Computed values

[r2SCAN+rVV10 on rescaled rev-vdW-DF2 geometries] single Al-for-Mo substitution 2.4 Å under the terminating Si plane of Mo3Si(110) (remark: the same calculation in rev-vdW-DF2 missed its lab check on pure metals): E_f(Al_Mo) with respect to solid Al and Mo = 0.67 eV, solute segregation energy (zero at the corresponding site 4.1 Å deep, negative where this site is more stable) = -0.06 eV
[rev-vdW-DF2] CH3C(CH2)CH3(ads) on RhAl(110) with Al/Rh termination: shortest C-Rh distance (adsorbate C, surface Rh) = 2.24 Å, maximum C-C bond length within the adsorbate = 1.51 Å
[DFT (r2SCAN)] NbAs (I41md), free-standing [110] nanowire (d = 0.61 nm), 8 atoms/cell, cell formula Nb4As4 (remark: this method missed its lab check on elements' work functions; partly reconstructed from the ideal cut): electron work function = 4.36 eV
[ωB97M-V//ωB97X-D3(BJ)] gas-phase electron-impact dissociative ionization e + Sb(OH)3 → Sb(OH)2⁺ + OH + 2e (remark: not checked against measurements): thermochemical threshold E_th(0 K) = 11.22 eV